First-principles data

crystal; system; method; remark; solute-induced increase in specific grain boundary resistance [fΩ m²]; AR [fΩ m²]; average electron reflection coefficient [%]; area-normalized Landauer conductance [×10¹⁵ S/m²]
C at the Σ9 (221)[1-10] symmetric tilt grain boundary in bcc Mo; interstitial, 1.12 solute atoms per nm²; r2SCAN + Landauer transport; "this method missed its lab check on pure metals' clean boundaries; may not be converged"; -0.016; 0.878; 51.2; 0.5836
silicon at the Σ5 [001](210) symmetrical tilt grain boundary in fcc copper; substituting for Cu, 3.5 solute atoms per nm²; LAK + Landauer transport; "the same calculation in r2SCAN missed its lab check on pure metals' clean boundaries; the solute changed the boundary's structure; may not be converged"; 0.248; 0.393; 31.2; 0.7943
hcp Ru (10-12)[1-210] symmetrical tilt grain boundary containing N; interstitial, 5.84 solute atoms per nm²; r2SCAN + Landauer transport; "this method missed its lab check on pure metals' clean boundaries; may not be converged"; 0.066; 0.610; 51.5; 0.8442